First-principles data

r2SCAN run on AuAl2 (purple plague) [Fm-3m], vacancy-assisted Co migration, on the Al sublattice, in a pair with one Al vacancy finished: QB(Co, TS) from Bader charge analysis = -0.39 e, transition-state cobalt magnetic moment = 1.36 μB, defect relaxation volume in the saddle-point configuration = -6.0 Å³, nearest cobalt-aluminum distance at the transition state = 2.58 Å, nearest cobalt-gold distance at the transition state = 2.88 Å
r2SCAN run on Co atom inserted into amorphous Hf2Si2O5N2, charge state +1, ground-state site in each structural model, averaged over models (remark: a learned potential made the glass) finished: Bader charge on the Co atom = 0.78 e, N↑ − N↓ = 2 μB